Computed values

* 180° domain boundary on (21-30) in wurtzite AlP, kinked IDB*, kink spacing 2½ cells, migrating by kink motion: r2SCAN+rVV10 (remark: this method missed its lab check) domain-wall expansion (wall-normal) 7 pm
* reaction CHC* → C2* + H* on Si-terminated ZrSi2(021) (axes c < a < b): harmonic transition-state theory on rev-vdW-DF2 (remark: this method missed its lab check on barriers) log10 k<sub>fwd</sub> (s⁻¹) at 200 °C 1.3, log10 k<sub>fwd</sub> (s⁻¹) at 300 °C 3.4, log10 k<sub>fwd</sub> (s⁻¹) at 400 °C 4.9, log10 of the reverse rate coefficient in s⁻¹ per surface site at 300 °C, for unit coverages of the reacting species 2.0
* zinc-blende BN, point defect Ni<sub>B</sub>, charge-neutral, N↑ − N↓ = 3: r2SCAN meta-GGA distance of the nickel atom from its nominal lattice position 0.00 Å
* bare Cu(111), reaction [C2H3O2]* + AlMe3 → Me* + [C2H3O2]AlMe2* (AlMe3 = trimethylaluminium) at a full inhibitor layer of acetic acid (bound by AcOH → C2H3O2* + ½ H2; 6.7 per nm²), 1.48 nm² cell: r2SCAN+rVV10 (remark: not checked against measurements; the top may be a constrained point on the way into the layer) transition-state level, with the zero of energy at the separated reactants -0.17 eV